Task: estimate the DFT (r2SCAN) result for interstitial oxygen close to the interface of SiO2 with the (11-20) face of 4H-SiC (7.4 Å deep in the 4H-SiC at interface 2, +2 charge state bonded to 1 C + 2 Si, -2 charge state bonded to 4 Si) (remark: one site in one model; a lower electronic state wasn't relaxed; the same calculation in HSE06 missed its lab check).
Answer: effective U for charge state +1 0.42 eV